| Compound | Symmetry | System | Theory | Average volume per atom [Å^3/atom] |
|---|---|---|---|---|
| intermetallic Fe$_8$Pt$_6$CoPd | P$\bar{1}$ | 10 GPa | r²SCAN | 13 |
| intermetallic Ta$_7$VAu$_4$ | I4mm | - | PET-OMat-S (machine-learned potential) | 18 |
| intermetallic Ba$_3$LaZn$_4$ | P4/mmm | - | SevenNet-0 (machine-learned potential) | 32 |
| Hg$_2$SiTe$_4$ | P1 | - | PBEsol | 33 |
| AgSmS2 | R-3m | - | SCAN+rVV10 | 21 |
| Zn$_3$S$_2$Te | P6$_3$mc | - | r²SCAN | 22 |
| Ta8Li | I4/mmm | - | PBEsol | 17 |
| intermetallic La$_2$AgHg | Fm$\bar{3}$m | - | optB86b-vdW | 28 |